Calculated properties

compound  symmetry  system  functional  remark  result
MgNiTh2N4  Pmm2  +1.5% shear strain between [001] and [100]  r2SCAN  -  lowest optical phonon at the zone centre (negative if imaginary) 59.56 cm⁻¹
MgBi2F12  P-1  -  r²SCAN+rVV10  doubtful  hole mass (harmonic mean over directions) 4.210 m_e